Relaxed structures from a DFT study of these cases, among others:
- a bilayer of SnSSe (Se-Sn-S from the bottom) on GaSe in AbbA BaC stacking; sites lettered from the bottom, anions in capitals, strained to a common lattice
- a bilayer of SnSSe (Se-Sn-S from the bottom) on GaSe in AbbA CbA stacking; sites lettered from the bottom, anions in capitals, strained to a common lattice
- a bilayer of SnSSe (Se-Sn-S from the bottom) on GaSe midway between AbbA BaC and AbbA CbA stacking; sites lettered from the bottom, anions in capitals, strained to a common lattice
- a bilayer of SnSSe (Se-Sn-S from the bottom) on GaSe in AbbA AcB stacking; sites lettered from the bottom, anions in capitals, strained to a common lattice
- a bilayer of SnSSe (Se-Sn-S from the bottom) on GaSe sliding from AbbA BaC to AbbA CbA stacking; sites lettered from the bottom, anions in capitals, strained to a common lattice
- a bilayer of SnSSe (Se-Sn-S from the bottom) on GaSe with its upper layer shifted 1/6 of the cell's long diagonal from AbbA AcB stacking; sites lettered from the bottom, anions in capitals, strained to a common lattice
- a bilayer of SnSSe (Se-Sn-S from the bottom) on GaSe with its upper layer shifted 5/12 of the cell's long diagonal from AbbA AcB stacking; sites lettered from the bottom, anions in capitals, strained to a common lattice
- a bilayer of SnSSe (Se-Sn-S from the bottom) on GaSe with its upper layer shifted 7/12 of the cell's long diagonal from AbbA AcB stacking; sites lettered from the bottom, anions in capitals, strained to a common lattice

They can include metastable forms, forms that only their symmetry keeps from distorting, and reference structures, such as a clean host or a free molecule. Many lattices were held, and may come from another functional.

A free-standing sheet (1 S, 1 Se and 1 Sn atoms), relaxed in r2SCAN+rVV10 with the lattice free:
3
Lattice="3.2357 -1.8681 0 3.2357 1.8681 0 0 0 18" pbc="T T F"
S 0 0 7.477
Sn 2.157 0 8.924
Se 4.314 0 10.524

A free-standing sheet (1 S, 1 Se and 1 Sn atoms), relaxed in r2SCAN+rVV10:
3
Lattice="3.213 -1.8681 0 3.213 1.8681 0 0 0 18" pbc="T T F"
S 0 0 7.473
Sn 2.142 0 8.924
Se 4.285 0 10.527

A free-standing sheet (1 S, 1 Se and 1 Sn atoms), relaxed in r2SCAN+rVV10:
3
Lattice="3.2423 -1.872 0 3.2423 1.872 0 0 0 18" pbc="T T F"
S 0 0 7.479
Sn 2.162 0 8.924
Se 4.323 0 10.52

A free-standing sheet (2 Ga, 1 S, 3 Se and 1 Sn atoms), relaxed in r2SCAN+rVV10:
7
Lattice="3.2423 -1.872 0 3.2423 1.872 0 0 0 26" pbc="T T F"
Se 0 0 7.154
Ga 2.162 0 8.32
Ga 2.162 0 10.752
Se 0 0 11.918
Se 0 0 15.828
Sn 4.323 0 17.427
S 2.162 0 18.872

A free-standing sheet (2 Ga, 1 S, 3 Se and 1 Sn atoms), relaxed in r2SCAN+rVV10 with the layers' lateral shift held:
7
Lattice="3.2423 -1.872 0 3.2423 1.872 0 0 0 26" pbc="T T F"
Se 0.011 0 7.286
Ga 2.173 0 8.452
Ga 2.152 0 10.884
Se 6.471 0 12.05
Se 1.089 0 15.679
Sn 5.401 0 17.278
S 3.237 0 18.722

A free-standing sheet (2 Ga, 1 S, 3 Se and 1 Sn atoms), relaxed in r2SCAN+rVV10:
7
Lattice="3.2423 -1.872 0 3.2423 1.872 0 0 0 26" pbc="T T F"
Se 0 0 7.483
Ga 2.162 0 8.649
Ga 2.162 0 11.081
Se 0 0 12.246
Se 2.162 0 15.505
Sn 0 0 17.104
S 4.323 0 18.547

A free-standing sheet (2 Ga, 1 S, 3 Se and 1 Sn atoms), relaxed in r2SCAN+rVV10 with the layers' lateral shift held:
7
Lattice="3.2423 -1.872 0 3.2423 1.872 0 0 0 26" pbc="T T F"
Se 6.479 0 7.447
Ga 2.156 0 8.613
Ga 2.167 0 11.045
Se 0.006 0 12.211
Se 2.701 0 15.529
Sn 0.541 0 17.128
S 4.864 0 18.571

A free-standing sheet (2 Ga, 1 S, 3 Se and 1 Sn atoms), relaxed in r2SCAN+rVV10 with the layers' lateral shift held:
7
Lattice="3.2423 -1.872 0 3.2423 1.872 0 0 0 26" pbc="T T F"
Se 6.483 0 7.423
Ga 2.16 0 8.589
Ga 2.164 0 11.021
Se 0.001 0 12.186
Se 3.246 0 15.553
Sn 1.079 0 17.153
S 5.401 0 18.597

A free-standing sheet (2 Ga, 1 S, 3 Se and 1 Sn atoms), relaxed in r2SCAN+rVV10 with the layers' lateral shift held:
7
Lattice="3.2423 -1.872 0 3.2423 1.872 0 0 0 26" pbc="T T F"
Se 0.003 0 7.45
Ga 2.164 0 8.616
Ga 2.16 0 11.049
Se 6.481 0 12.214
Se 3.79 0 15.524
Sn 1.619 0 17.123
S 5.94 0 18.567

A free-standing sheet (2 Ga, 1 S, 3 Se and 1 Sn atoms), relaxed in r2SCAN+rVV10:
7
Lattice="3.2423 -1.872 0 3.2423 1.872 0 0 0 26" pbc="T T F"
Se 0 0 7.489
Ga 2.162 0 8.655
Ga 2.162 0 11.087
Se 0 0 12.253
Se 4.323 0 15.496
Sn 2.162 0 17.095
S 0 0 18.539

A free-standing sheet (2 Ga, 1 S, 3 Se and 1 Sn atoms), relaxed in r2SCAN+rVV10 with the layers' lateral shift held:
7
Lattice="3.2423 -1.872 0 3.2423 1.872 0 0 0 26" pbc="T T F"
Se 6.475 0 7.286
Ga 2.153 0 8.452
Ga 2.168 0 10.884
Se 0.011 0 12.05
Se 5.394 0 15.678
Sn 3.246 0 17.278
S 1.087 0 18.722

A free-standing sheet (1 S, 1 Se and 1 Sn atoms), relaxed in rev-vdW-DF2 with the lattice free:
3
Lattice="3.2545 -1.879 0 3.2545 1.879 0 0 0 18" pbc="T T F"
S 0 0 7.456
Sn 2.17 0 8.922
Se 4.339 0 10.545

A free-standing sheet (1 S, 1 Se and 1 Sn atoms), relaxed in rev-vdW-DF2:
3
Lattice="3.2317 -1.879 0 3.2317 1.879 0 0 0 18" pbc="T T F"
S -0.001 0 7.451
Sn 2.154 0 8.922
Se 4.31 0 10.549

A free-standing sheet (1 S, 1 Se and 1 Sn atoms), relaxed in rev-vdW-DF2:
3
Lattice="3.2656 -1.8854 0 3.2656 1.8854 0 0 0 18" pbc="T T F"
S 0 0 7.459
Sn 2.177 0 8.922
Se 4.354 0 10.541

A free-standing sheet (2 Ga, 1 S, 3 Se and 1 Sn atoms), relaxed in rev-vdW-DF2:
7
Lattice="3.2656 -1.8854 0 3.2656 1.8854 0 0 0 26" pbc="T T F"
Se 0 0 7.141
Ga 2.177 0 8.329
Ga 2.177 0 10.779
Se 0 0 11.969
Se 0 0 15.785
Sn 4.354 0 17.409
S 2.177 0 18.872

A free-standing sheet (2 Ga, 1 S, 3 Se and 1 Sn atoms), relaxed in rev-vdW-DF2 with the layers' lateral shift held:
7
Lattice="3.2656 -1.8854 0 3.2656 1.8854 0 0 0 26" pbc="T T F"
Se 0.015 0 7.271
Ga 2.192 0 8.46
Ga 2.164 0 10.91
Se 6.514 0 12.099
Se 1.097 0 15.638
Sn 5.439 0 17.262
S 3.26 0 18.724

A free-standing sheet (2 Ga, 1 S, 3 Se and 1 Sn atoms), relaxed in rev-vdW-DF2:
7
Lattice="3.2656 -1.8854 0 3.2656 1.8854 0 0 0 26" pbc="T T F"
Se 0 0 7.474
Ga 2.177 0 8.662
Ga 2.177 0 11.112
Se 0 0 12.301
Se 2.177 0 15.459
Sn 0 0 17.082
S 4.354 0 18.543

A free-standing sheet (2 Ga, 1 S, 3 Se and 1 Sn atoms), relaxed in rev-vdW-DF2 with the layers' lateral shift held:
7
Lattice="3.2656 -1.8854 0 3.2656 1.8854 0 0 0 26" pbc="T T F"
Se 6.523 0 7.434
Ga 2.168 0 8.622
Ga 2.185 0 11.073
Se 0.009 0 12.263
Se 2.721 0 15.487
Sn 0.545 0 17.11
S 4.898 0 18.572

A free-standing sheet (2 Ga, 1 S, 3 Se and 1 Sn atoms), relaxed in rev-vdW-DF2 with the layers' lateral shift held:
7
Lattice="3.2656 -1.8854 0 3.2656 1.8854 0 0 0 26" pbc="T T F"
Se 6.528 0 7.416
Ga 2.174 0 8.603
Ga 2.181 0 11.054
Se 0.002 0 12.244
Se 3.272 0 15.504
Sn 1.087 0 17.127
S 5.438 0 18.59

A free-standing sheet (2 Ga, 1 S, 3 Se and 1 Sn atoms), relaxed in rev-vdW-DF2 with the layers' lateral shift held:
7
Lattice="3.2656 -1.8854 0 3.2656 1.8854 0 0 0 26" pbc="T T F"
Se 0.005 0 7.454
Ga 2.181 0 8.643
Ga 2.174 0 11.093
Se 6.525 0 12.282
Se 3.819 0 15.46
Sn 1.63 0 17.083
S 5.98 0 18.546

A free-standing sheet (2 Ga, 1 S, 3 Se and 1 Sn atoms), relaxed in rev-vdW-DF2:
7
Lattice="3.2656 -1.8854 0 3.2656 1.8854 0 0 0 26" pbc="T T F"
Se 0 0 7.491
Ga 2.177 0 8.679
Ga 2.177 0 11.13
Se 0 0 12.32
Se 4.354 0 15.434
Sn 2.177 0 17.058
S 0 0 18.52

A free-standing sheet (2 Ga, 1 S, 3 Se and 1 Sn atoms), relaxed in rev-vdW-DF2 with the layers' lateral shift held:
7
Lattice="3.2656 -1.8854 0 3.2656 1.8854 0 0 0 26" pbc="T T F"
Se 6.518 0 7.275
Ga 2.164 0 8.463
Ga 2.188 0 10.913
Se 0.016 0 12.103
Se 5.43 0 15.634
Sn 3.27 0 17.257
S 1.097 0 18.72

A free-standing sheet (1 S, 1 Se and 1 Sn atoms), relaxed in optB86b-vdW with the lattice free:
3
Lattice="3.2483 -1.8754 0 3.2483 1.8754 0 0 0 18" pbc="T T F"
S 0 0 7.455
Sn 2.166 0 8.922
Se 4.331 0 10.546

A free-standing sheet (1 S, 1 Se and 1 Sn atoms), relaxed in optB86b-vdW:
3
Lattice="3.2256 -1.8754 0 3.2256 1.8754 0 0 0 18" pbc="T T F"
S 6.45 0 7.45
Sn 2.15 0 8.922
Se 4.302 0 10.55

A free-standing sheet (1 S, 1 Se and 1 Sn atoms), relaxed in optB86b-vdW:
3
Lattice="3.2584 -1.8812 0 3.2584 1.8812 0 0 0 18" pbc="T T F"
S 0 0 7.458
Sn 2.172 0 8.922
Se 4.344 0 10.542

A free-standing sheet (2 Ga, 1 S, 3 Se and 1 Sn atoms), relaxed in optB86b-vdW:
7
Lattice="3.2584 -1.8812 0 3.2584 1.8812 0 0 0 26" pbc="T T F"
Se 0 0 7.142
Ga 2.172 0 8.333
Ga 2.172 0 10.778
Se 0 0 11.97
Se 0 0 15.781
Sn 4.344 0 17.405
S 2.172 0 18.869

A free-standing sheet (2 Ga, 1 S, 3 Se and 1 Sn atoms), relaxed in optB86b-vdW with the layers' lateral shift held:
7
Lattice="3.2584 -1.8812 0 3.2584 1.8812 0 0 0 26" pbc="T T F"
Se 0.016 0 7.272
Ga 2.188 0 8.462
Ga 2.159 0 10.908
Se 6.499 0 12.099
Se 1.095 0 15.636
Sn 5.427 0 17.26
S 3.253 0 18.724

A free-standing sheet (2 Ga, 1 S, 3 Se and 1 Sn atoms), relaxed in optB86b-vdW:
7
Lattice="3.2584 -1.8812 0 3.2584 1.8812 0 0 0 26" pbc="T T F"
Se 0 0 7.472
Ga 2.172 0 8.662
Ga 2.172 0 11.108
Se 0 0 12.299
Se 2.172 0 15.459
Sn 0 0 17.082
S 4.344 0 18.544

A free-standing sheet (2 Ga, 1 S, 3 Se and 1 Sn atoms), relaxed in optB86b-vdW with the layers' lateral shift held:
7
Lattice="3.2584 -1.8812 0 3.2584 1.8812 0 0 0 26" pbc="T T F"
Se 6.507 0 7.435
Ga 2.163 0 8.625
Ga 2.181 0 11.071
Se 0.01 0 12.263
Se 2.715 0 15.484
Sn 0.544 0 17.108
S 4.887 0 18.57

A free-standing sheet (2 Ga, 1 S, 3 Se and 1 Sn atoms), relaxed in optB86b-vdW with the layers' lateral shift held:
7
Lattice="3.2584 -1.8812 0 3.2584 1.8812 0 0 0 26" pbc="T T F"
Se 6.514 0 7.414
Ga 2.169 0 8.604
Ga 2.176 0 11.05
Se 0.002 0 12.242
Se 3.264 0 15.504
Sn 1.084 0 17.128
S 5.426 0 18.591

A free-standing sheet (2 Ga, 1 S, 3 Se and 1 Sn atoms), relaxed in optB86b-vdW with the layers' lateral shift held:
7
Lattice="3.2584 -1.8812 0 3.2584 1.8812 0 0 0 26" pbc="T T F"
Se 0.005 0 7.451
Ga 2.177 0 8.641
Ga 2.169 0 11.087
Se 6.511 0 12.278
Se 3.811 0 15.462
Sn 1.626 0 17.086
S 5.967 0 18.55

A free-standing sheet (2 Ga, 1 S, 3 Se and 1 Sn atoms), relaxed in optB86b-vdW:
7
Lattice="3.2584 -1.8812 0 3.2584 1.8812 0 0 0 26" pbc="T T F"
Se 0 0 7.487
Ga 2.172 0 8.678
Ga 2.172 0 11.124
Se 0 0 12.316
Se 4.344 0 15.437
Sn 2.172 0 17.061
S 0 0 18.525

A free-standing sheet (2 Ga, 1 S, 3 Se and 1 Sn atoms), relaxed in optB86b-vdW with the layers' lateral shift held:
7
Lattice="3.2584 -1.8812 0 3.2584 1.8812 0 0 0 26" pbc="T T F"
Se 6.503 0 7.275
Ga 2.159 0 8.465
Ga 2.183 0 10.911
Se 0.016 0 12.103
Se 5.418 0 15.631
Sn 3.262 0 17.256
S 1.094 0 18.719

A free-standing sheet (1 S, 1 Se and 1 Sn atoms), relaxed in LDA with the lattice free:
3
Lattice="3.2009 -1.848 0 3.2009 1.848 0 0 0 18" pbc="T T F"
S 0 0 7.474
Sn 2.134 0 8.924
Se 4.268 0 10.526

A free-standing sheet (1 S, 1 Se and 1 Sn atoms), relaxed in LDA:
3
Lattice="3.1785 -1.848 0 3.1785 1.848 0 0 0 18" pbc="T T F"
S 6.356 0 7.469
Sn 2.119 0 8.924
Se 4.239 0 10.531

A free-standing sheet (1 S, 1 Se and 1 Sn atoms), relaxed in LDA:
3
Lattice="3.2056 -1.8508 0 3.2056 1.8508 0 0 0 18" pbc="T T F"
S 0 0 7.476
Sn 2.137 0 8.924
Se 4.274 0 10.524

A free-standing sheet (2 Ga, 1 S, 3 Se and 1 Sn atoms), relaxed in LDA:
7
Lattice="3.2056 -1.8508 0 3.2056 1.8508 0 0 0 25" pbc="T T F"
Se 0 0 6.723
Ga 2.137 0 7.892
Ga 2.137 0 10.296
Se 0 0 11.467
Se 0 0 15.229
Sn 4.274 0 16.834
S 2.137 0 18.282

A free-standing sheet (2 Ga, 1 S, 3 Se and 1 Sn atoms), relaxed in LDA with the layers' lateral shift held:
7
Lattice="3.2056 -1.8508 0 3.2056 1.8508 0 0 0 25" pbc="T T F"
Se 0.012 0 6.86
Ga 2.149 0 8.03
Ga 2.127 0 10.433
Se 6.397 0 11.605
Se 1.076 0 15.071
Sn 5.34 0 16.677
S 3.201 0 18.124

A free-standing sheet (2 Ga, 1 S, 3 Se and 1 Sn atoms), relaxed in LDA:
7
Lattice="3.2056 -1.8508 0 3.2056 1.8508 0 0 0 25" pbc="T T F"
Se 0 0 7.088
Ga 2.137 0 8.257
Ga 2.137 0 10.661
Se 0 0 11.833
Se 2.137 0 14.854
Sn 0 0 16.46
S 4.274 0 17.906

A free-standing sheet (2 Ga, 1 S, 3 Se and 1 Sn atoms), relaxed in LDA with the layers' lateral shift held:
7
Lattice="3.2056 -1.8508 0 3.2056 1.8508 0 0 0 25" pbc="T T F"
Se 6.403 0 7.049
Ga 2.129 0 8.218
Ga 2.145 0 10.622
Se 0.009 0 11.793
Se 2.672 0 14.883
Sn 0.535 0 16.489
S 4.808 0 17.935

A free-standing sheet (2 Ga, 1 S, 3 Se and 1 Sn atoms), relaxed in LDA with the layers' lateral shift held:
7
Lattice="3.2056 -1.8508 0 3.2056 1.8508 0 0 0 25" pbc="T T F"
Se 6.408 0 7.025
Ga 2.133 0 8.195
Ga 2.141 0 10.599
Se 0.003 0 11.77
Se 3.212 0 14.906
Sn 1.067 0 16.513
S 5.338 0 17.96

A free-standing sheet (2 Ga, 1 S, 3 Se and 1 Sn atoms), relaxed in LDA with the layers' lateral shift held:
7
Lattice="3.2056 -1.8508 0 3.2056 1.8508 0 0 0 25" pbc="T T F"
Se 0.003 0 7.06
Ga 2.14 0 8.229
Ga 2.136 0 10.634
Se 6.407 0 11.806
Se 3.75 0 14.867
Sn 1.6 0 16.473
S 5.87 0 17.921

A free-standing sheet (2 Ga, 1 S, 3 Se and 1 Sn atoms), relaxed in LDA:
7
Lattice="3.2056 -1.8508 0 3.2056 1.8508 0 0 0 25" pbc="T T F"
Se 0 0 7.109
Ga 2.137 0 8.279
Ga 2.137 0 10.683
Se 0 0 11.856
Se 4.274 0 14.823
Sn 2.137 0 16.43
S 0 0 17.878

A free-standing sheet (2 Ga, 1 S, 3 Se and 1 Sn atoms), relaxed in LDA with the layers' lateral shift held:
7
Lattice="3.2056 -1.8508 0 3.2056 1.8508 0 0 0 25" pbc="T T F"
Se 6.401 0 6.864
Ga 2.128 0 8.033
Ga 2.145 0 10.437
Se 0.011 0 11.608
Se 5.333 0 15.067
Sn 3.209 0 16.673
S 1.075 0 18.121

A free-standing sheet (2 Ga, 1 S, 3 Se and 1 Sn atoms), relaxed in r2SCAN+rVV10 with the layers' lateral shift held:
7
Lattice="3.2423 -1.872 0 3.2423 1.872 0 0 0 26" pbc="T T F"
Se 3.241 1.861 7.367
Ga 2.159 -0.011 8.533
Ga 2.164 0.009 10.966
Se 3.244 -1.858 12.131
Se 3.245 0.458 15.604
Sn 1.08 0.471 17.204
S 5.402 0.474 18.648
